Q: What does RPBE on r²SCAN+rVV10 geometries give for a short-circuited W(110)/ZrO2(001)/W(110) capacitor with a polar Pca2_1 film (8 cation planes thick, bcc W strained to fit the film, abrupt single-domain model, polarization counted from cubic fluorite, with 1/2 N added for each outermost cation at its top interface, polarized toward the top interface) (remark: not checked against measurements; includes any change in the interface's reconstruction)?
A: The energy relative to the stoichiometric interface (N2 reference at 0 K, uncorrected) is -1.47 eV per N added.

Q: What does LDA on r²SCAN+rVV10 geometries give for ferroelectric orthorhombic (Pca2_1) Hf0.5Zr0.5O2(001) sandwiched between short-circuited Si-terminated CoSi2(001) electrodes (8 cation planes thick, ordered alloy, fluorite-type CoSi2 strained to fit the film, abrupt single-domain model, polarization counted from cubic fluorite, with 1/2 N added for each outermost cation at its top interface, polarized away from the top interface) (remark: not checked against measurements; the electrode is strained by up to 5.1%; includes any change in the interface's reconstruction)?
A: The energy relative to the stoichiometric interface (N2 reference at 0 K, uncorrected) is -2.01 eV per N added.

Q: What does PBEsol on r²SCAN+rVV10 geometries give for a short-circuited IrO2(100)/Hf0.5Zr0.5O2(001)/IrO2(100) capacitor with a polar Pca2_1 film and O-terminated electrodes (8 cation planes thick, ordered alloy, rutile IrO2 strained to fit the film, abrupt single-domain model, polarization counted from cubic fluorite, with 1/2 N added for each outermost cation at its top interface, polarized toward the top interface) (remark: not checked against measurements; the reference film became distorted at an interface; includes any change in the interface's reconstruction)?
A: The energy relative to the stoichiometric interface (N2 reference at 0 K, uncorrected) is 1.52 eV per N added.

Task: estimate the spin-polarized r²SCAN+rVV10 on geometries relaxed without spin result for (0001)-oriented wurtzite AlN between short-circuited titanium-terminated TiN(111) electrodes (8 cation planes thick, rock-salt TiN strained to fit the film, abrupt single-domain model, with 1 N added for each outermost cation at its top interface, polarized toward the top interface) (remark: not checked against measurements; includes any change in the interface's reconstruction).
Answer: energy relative to the stoichiometric interface (N2 reference at 0 K, uncorrected) -3.03 eV per N added

Task: estimate the PBEsol on r²SCAN+rVV10 geometries result for FE Hf0.5Zr0.5O2(111) (Pca2_1) between (111)-oriented platinum plates with no voltage across them (6 cation planes thick, ordered alloy, fcc Pt strained to fit the film, abrupt single-domain model, polarization counted from cubic fluorite, with 1/2 N added for each outermost cation at its top interface, polarized away from the top interface) (remark: not checked against measurements; an electrode reconstructed; an electrode reconstructed in the reference capacitor; includes any change in the interface's reconstruction).
Answer: energy relative to the stoichiometric interface (N2 reference at 0 K, uncorrected) 0.85 eV per N added